According to HSEsol+SOC, Cu3Ag2Ta (P4mm, tetragonal) has a density of states within about 0.2 eV of the Fermi energy of 0.426 states/eV per atom.
According to LDA, L12 Ni3Mn (Pm-3m, cubic) (-1% uniaxial strain along [001]) has a density of states within about 0.2 eV of the Fermi energy of 1.319 states/eV per atom, a mean magnitude of the group velocity on the Fermi surface of 2.137 10⁵ m/s, a near-E_F spin polarization of 17.37 % and a largest local magnetic moment (spin contribution) of 3.041 μB. As measured, unstrained Ni3Mn (Pm-3m) has an ordered moment of 3.2 μB (for Mn, ordered alloy).
At the HSE06 level, NiRuW2 (Pmm2, orthorhombic) shows a density of states within about 0.2 eV of the Fermi energy of 0.631 states/eV per atom and a mean magnitude of the group velocity on the Fermi surface of 4.374 10⁵ m/s.
According to HSE06, PtNb2 (I4/mcm, tetragonal) (on the lattice of Nb2Co) has a density of states within about 0.2 eV of the Fermi energy of 0.716 states/eV per atom.
At the r2SCAN level, Zr4GeC2P (P-6m2) shows a density of states within about 0.2 eV of the Fermi energy of 0.308 states/eV per atom.
At the r2SCAN level, Mo2Al (Cmcm) shows a density of states within about 0.2 eV of the Fermi energy of 0.526 states/eV per atom, a direction-averaged Drude plasma frequency of 5.282 eV and a product of resistivity and electron mean free path, averaged over directions of 10.97 10⁻¹⁶ Ω m².
At the r2SCAN level, AgLaTe (P4/nmm, tetragonal) (-1.5% uniaxial strain along [100]) shows a density of states within about 0.2 eV of the Fermi energy of 0.231 states/eV per atom, an elastic strain energy of 0.954 meV/atom and a σ_uniaxial (tensile > 0) of -0.652 GPa.
At the WC level, BaIrZn3 (I4mm) shows a density of states within about 0.2 eV of the Fermi energy of 0.484 states/eV per atom.
At the r2SCAN level, SnGaCa4 (P4/mmm, tetragonal) shows a density of states within about 0.2 eV of the Fermi energy of 0.974 states/eV per atom, a direction-averaged Drude plasma frequency of 1.987 eV, an ab-plane unscreened plasma frequency of 2.351 eV, an intraband plasma energy for polarisation parallel to the c axis of 0.888 eV, a product of resistivity and electron mean free path, averaged over directions of 30.25 10⁻¹⁶ Ω m² and a basal-plane ρλ of 23.17 10⁻¹⁶ Ω m².
According to MS-PBEl, RhAsO4 (Cmmm, orthorhombic) has a density of states within about 0.2 eV of the Fermi energy of 0.122 states/eV per atom.
According to PBEsol, Sn4N (Cmmm, orthorhombic) has a density of states within about 0.2 eV of the Fermi energy of 0.461 states/eV per atom.
At the PBEsol level, CuSi (Immm, orthorhombic) (at 7.5 GPa) shows a density of states within about 0.2 eV of the Fermi energy of 0.249 states/eV per atom.
According to TM, ZrSn2Se4Te2 (P3m1) has a density of states within about 0.2 eV of the Fermi energy of 0.165 states/eV per atom.
According to PBEsol, Ta2ZrTiSi2 (I4mm, tetragonal) has a density of states within about 0.2 eV of the Fermi energy of 0.499 states/eV per atom.
According to vdW-DF-C09, Pt2Mo-type Ni2V has a density of states within about 0.2 eV of the Fermi energy of 0.839 states/eV per atom and a mean magnitude of the group velocity on the Fermi surface of 3.541 10⁵ m/s.
According to vdW-DF, MgLi (P-6m2, hexagonal) has a density of states within about 0.2 eV of the Fermi energy of 0.478 states/eV per atom, a direction-averaged Drude plasma frequency of 7.061 eV, an ab-plane unscreened plasma frequency of 7.499 eV, an intraband plasma energy for polarisation parallel to the c axis of 6.090 eV, a product of resistivity and electron mean free path, averaged over directions of 9.366 10⁻¹⁶ Ω m² and a basal-plane ρλ of 8.316 10⁻¹⁶ Ω m².